DFT results

PET-OMat-S (machine-learned potential) run on Cu2HgSnTe4 [I-42m], Mn substituting for Cu, 1 in 8 finished: substitution energy = 0.27 eV
mBEEF run on Ti₂MoC₂Si [P3m1], silicon-site gallium (Ga_Si) (6-fold site), substitution level 1/8 (remark: doubtful: it includes the strain energy of another functional's geometry) finished: substitution energy = -0.24 eV
r²SCAN+D3(BJ) run on Hf3N2O3 [Cmc21], S substituting for N (3-fold site), 1 in 8 (remark: doubtful: it includes the strain energy of another functional's geometry) finished: substitution energy = 1.92 eV
DFT-PBEsol run on Sc₆ZrSe₈ [I4/mmm], selenium-site sulfur (S_Se) (6-fold site), substitution level 1/16 finished: substitution energy = -0.77 eV
DFT-PBEsol run on ordered Hf₀.₅Ti₂.₅N₂O₃ [Cm], nitrogen-site silicon (Si_N) (site 1 of 4), substitution level 1/12 finished: substitution energy = 5.69 eV
PET-MAD-S 1.6 (machine-learned potential) run on PtTiNb₂S₈ [P3m1], niobium-site hafnium (Hf_Nb) (site 2 of 2), substitution level 1/8 (remark: doubtful: it includes the strain energy of another functional's geometry) finished: substitution energy = -1.63 eV
hybrid DFT (HSE06) run on KNaLaNbO₅ [P4/nmm], niobium-site tantalum (Ta_Nb), substitution level 1/4 finished: substitution energy = -0.54 eV
optB88-vdW run on LaCo3CuC [P6/mmm], P substituting for C, 1 in 6 (remark: doubtful: it includes the strain energy of another functional's geometry) finished: substitution energy = -0.88 eV
PET-OMat-S (machine-learned potential) run on SnSi₄C₃Ge₂ [P3m1], carbon-site arsenic (As_C) (next to 1 Si), substitution level 1/9 finished: substitution energy = 0.97 eV
DFT-PBEsol run on karelianite (vanadium sesquioxide), vanadium-site antimony (Sb_V), substitution level 1/16 (remark: doubtful) finished: substitution energy = 5.36 eV
PBEsol+D3(BJ) run on Li2B2S5 [Cmcm], Ge substituting for B, 1 in 8 (remark: doubtful: it includes the strain energy of another functional's geometry) finished: substitution energy = 1.68 eV
DFT-PBEsol run on ordered Na₀.₅Li₀.₅YF₄ [Cmcm], fluorine-site oxygen (O_F) (next to 1 Na and 2 Y), substitution level 1/16 finished: substitution energy = 4.20 eV